Compound  Case  Method  Remark  +1/-1 CTL referenced to the 4H-SiC VBM [eV]
H interstitial defect in the vicinity of the nitrided SiO<sub>2</sub>/4H-SiC{0001} polar-face interface  d = 1.9 Å into a-SiO<sub>2</sub> from interface #1, 4H-SiC(0001) (Si face)/SiO<sub>2</sub> (nitrided), CN = 1 (to N) for q = +1, CN = 1 (to Si) for q = -1  TASK  one site in one model; the same calculation in HSE06 missed its lab check  1.89